DFT-HSE06 gives monoclinic Pb3Zr2TiO12 [P2/c] a computed band gap of 1.9 eV.
r2SCAN+rVV10 predicts that LiCd2Zn2AlS6 [P21] has a density of 3.80 g/cm³, an energy above competing phases of 7 meV/atom and a cohesive energy of 3.55 eV/atom.
DFT-r2SCAN predicts that rhombohedral Ba3ZnO4 [R-3c] has a bulk modulus of 77 GPa.
DFT-r2SCAN predicts that monoclinic Sc3Ti5SbO16 [C2/m] (spin-unpolarized) has a volume of 13 Å³ per atom.
DFT-r2SCAN predicts that the (111) surface of CrB-type YSi [Cmcm] has a surface energy of 1.2 J/m².
DFT-r2SCAN predicts that orthorhombic ordered Rb0.5Li0.5O [Pnma] has a volume of 14 Å³ per atom.
DFT-HSE06 predicts that orthorhombic HfTa2ON4 [Cmcm] has a computed band gap of 2.7 eV.
the study of a defect (r2SCAN+rVV10, against HSE06's band edges, with one trapped carrier's self-interaction removed) predicts that Te on I's site in Ge3I4Br2 [Fdd2] has a defect's formation energy in mid-gap, under the growth that favours it of -0.35 eV.